Simulation summary

rutile TiO2 (space group P42/mnm), Ga on Ti's site, charge +1, spin 1, about Cs symmetry, nucleus: Ti with 6 O at 1.84 to 2.13 Å, 2.13 Å from the atom with the most spin, mean of 2 alike; PBEsol on HSE06 geometries; isotropic HFCC of titanium-47 1.08 MHz; dipolar hyperfine constant T for ⁴⁷Ti (A∥ = a_iso + 2T) -0.08 MHz; e²qQ/h of ⁴⁷Ti -9.09 MHz; Voronoi spin population of the atom -0.022 electrons
antiferrodistortive SrTiO₃, magnesium on the titanium site, charge -1, spin 1/2, about C1 symmetry, nucleus: Ti with 6 O at 1.87 to 2.08 Å, 1.95 Å from the atom with the most spin; PBEsol on HSE06 geometries (remark: this charge is never the stable one; some of the distortion may be the host's own); isotropic HFCC of titanium-47 3.08 MHz; dipolar hyperfine constant T for ⁴⁷Ti (A∥ = a_iso + 2T) -0.05 MHz; e²qQ/h of ⁴⁷Ti 22.9 MHz; Voronoi spin population of the atom -0.025 electrons
4H-SiC, titanium interstitial, 4H polytype, charge +3, spin 1/2, about Cs symmetry, nucleus: Ti with 6 C at 1.96 to 2.42 Å and 6 Si at 2.23 to 2.54 Å, part of the defect and with the most spin; HSE (remark: transition-metal guests' couplings missed their lab check; much of the isotropic part may be the PAW potential's error; the orbital term is left out, and may be large); isotropic HFCC of titanium-47 25.0 MHz
beta-Si₃N₄ (space group P6₃/m), complex of titanium on the silicon site and a missing nitrogen atom, charge 0, spin 1/2, on the N site with 3 Si at a mean 1.73 Å, about Cs symmetry, nucleus: Ti with 4 N at 1.91 to 2.75 Å, part of the defect and with the most spin; r²SCAN on HSE06 geometries (remark: transition-metal guests' couplings missed their lab check; much of the isotropic part may be the PAW potential's error; the orbital term is left out, and may be large; in a test radical the isotropic part was over 25% off the all-electron value); isotropic HFCC of titanium-47 3.09 MHz